Calculated properties

MgCdSnGeO6 [R3] | MACE-MPA-0 (machine-learned potential) | Debye temperature ΘD from the average sound velocity: 540.2 K
Sn2GeSi7C2 [Cm] | PET-OMat-S (machine-learned potential) | Debye temperature ΘD from the average sound velocity: 426.5 K
Ni2Pt4Si3 [Amm2] | MACE-MPA-0 (machine-learned potential) | Debye temperature ΘD from the average sound velocity: 232.7 K
SnSi3O8 [P2] | rigid-ion Morse (force field) (remark: doubtful: it relaxed to a cell whose proportions differ from the given one's by over 8%) | Debye temperature ΘD from the average sound velocity: 548.5 K
Ta4NbVN6 [P-6] | PET-OMAD-S (machine-learned potential) | Debye temperature ΘD from the average sound velocity: 560.8 K
IrRuO4 [Cmmm] | SevenNet-l3i5 (machine-learned potential) | Debye temperature ΘD from the average sound velocity: 431.4 K
CdZnGe2O6 [R3] | DFT-PBE | Debye temperature ΘD from the average sound velocity: 391.1 K
NiHfO3 [R-3] | DFT-PBE | Debye temperature ΘD from the average sound velocity: 415.8 K
SiGe3 [P-4m2] | DFT-PBE | Debye temperature ΘD from the average sound velocity: 392.1 K
NaBO2 [P21/c] | SevenNet-l3i5 (machine-learned potential) | Debye temperature ΘD from the average sound velocity: 418.6 K
Ni5Cu [Cm] | MACE-MPA-0 (machine-learned potential) | Debye temperature ΘD from the average sound velocity: 438.7 K
ScTaO4 [P21] | MACE-MPA-0 (machine-learned potential) | Debye temperature ΘD from the average sound velocity: 536.8 K